## BaSrSn3O8 (space group Cm)
r²SCAN results
average bond length from Ba to its 6 closest atoms: 2.657 Å
average bond length from Sr to its 6 closest atoms: 2.580 Å

## monoclinic Ba₂HfSe₄ (space group P2₁/m, #11)
HSE06 results
average bond length from Ba to its 6 closest atoms: 3.376 Å

## BaSr2CaS4 (space group Cmmm)
HSE06 results
average bond length from Ba to its 6 closest atoms: 3.130 Å

## orthorhombic BaO₇Sb₂Sr (space group Amm2, #38)
r²SCAN results
average bond length from Ba to its 6 closest atoms: 2.676 Å